DFT results

antipolar orthorhombic (Pbca) Hf0.5Zr0.5O2 with La on 12.5% of the cation sites and W on 6.25% of the cation sites, stress-free, one quasi-random Hf13Zr13La4W2O64 cell by HSE06 on r2SCAN+rVV10 geometries (remark: not checked against measurements) -> energy of the highest filled state with respect to the polar Pca2_1 phase's, with the anions as the alignment reference 0.09 eV, conduction band minimum relative to that of the polar Pca21 phase (aligned at the anions) -0.02 eV
tetragonal (P42/nmc) ZrO₂ with S on 6.25% of the anion sites, Zr₃₂O₆₀S₄ supercell, zero stress by HSE06 on r2SCAN+rVV10 geometries (remark: not checked against measurements; the tetragonal cell is distorted, and is tetragonal only on average) -> energy of the highest filled state with respect to the polar Pca2_1 phase's, with the anions as the alignment reference -0.48 eV, conduction band minimum relative to that of the polar Pca21 phase (aligned at the anions) 0.01 eV
tetragonal (P42/nmc) HfO2 with Sr on 6.25% of the cation sites and Mo on 6.25% of the cation sites, stress-free, one quasi-random Hf28Sr2Mo2O64 cell by HSE06 on r2SCAN+rVV10 geometries (remark: not checked against measurements; the tetragonal cell is distorted, and is tetragonal only on average) -> energy of the highest filled state with respect to the polar Pca2_1 phase's, with the anions as the alignment reference 0.02 eV, conduction band minimum relative to that of the polar Pca21 phase (aligned at the anions) 0.32 eV
monoclinic (P21/c) Hf0.5Zr0.5O2 with Y on 12.5% of the cation sites and F on 6.25% of the anion sites, stress-free, one quasi-random Hf14Zr14Y4O60F4 cell by HSE06 on r2SCAN+rVV10 geometries (remark: not checked against measurements) -> energy of the highest filled state with respect to the polar Pca2_1 phase's, with the anions as the alignment reference -0.01 eV, conduction band minimum relative to that of the polar Pca21 phase (aligned at the anions) -0.17 eV